Calculated properties

Crystal	Symmetry	System	Functional	Density of states within about 0.2 eV of the Fermi level [states/eV per atom]
AgYLaCa	P4mm	(110) facet, 10.2 Å thick film	PBEsol	1.224